DFT results

With r2SCAN, we obtain for orthorhombic Al2IrLa in Cmcm, no. 63 an Im ε_inter at ħω = 3 eV of 13 and an Im ε_inter at ħω = 5 eV of 6.7.

With r2SCAN, we obtain for CaPd4Si12 in Im-3 an Im ε_inter at ħω = 0.5 eV of 140, an Im ε_inter at ħω = 0.75 eV of 68, an Im ε_inter at ħω = 1 eV of 46, an Im ε_inter at ħω = 1.25 eV of 34, an Im ε_inter at ħω = 1.5 eV of 20 and an Im ε_inter at ħω = 2 eV of 21.

Calculations on tetragonal Sn3Cu4MgSr2 in P-4m2, no. 115 with r2SCAN yield an Im ε_inter at ħω = 0.5 eV of 58, an Im ε_inter at ħω = 0.75 eV of 34, an Im ε_inter at ħω = 1 eV of 24, an Im ε_inter at ħω = 1.25 eV of 18, an Im ε_inter at ħω = 1.5 eV of 16 and an Im ε_inter at ħω = 2 eV of 11.

With r2SCAN, we obtain for tetragonal In2Mg2Ca2N in I41/amd, no. 141 an Im ε_inter at ħω = 0.5 eV of 7.4, an Im ε_inter at ħω = 0.75 eV of 5.5, an Im ε_inter at ħω = 1 eV of 12, an Im ε_inter at ħω = 1.25 eV of 17, an Im ε_inter at ħω = 1.5 eV of 20 and an Im ε_inter at ħω = 2 eV of 28.

With r2SCAN, we obtain for Sr2Pt4Si3Sb in P-4m2 an Im ε_inter at ħω = 3 eV of 5.6 and an Im ε_inter at ħω = 5 eV of 6.5.

Calculations on cubic ZnIrRhMg in F-43m, no. 216 with r2SCAN yield an Im ε_inter at ħω = 3 eV of 11 and an Im ε_inter at ħω = 5 eV of 6.5.

With r2SCAN, we obtain for orthorhombic SnZn2AgSr in Imm2, no. 44 an Im ε_inter at ħω = 3 eV of 11 and an Im ε_inter at ħω = 5 eV of 4.7.

Calculations on tetragonal Rh2BaGeP in I4mm, no. 107 with r2SCAN yield an Im ε_inter at ħω = 3 eV of 9.4 and an Im ε_inter at ħω = 5 eV of 6.6.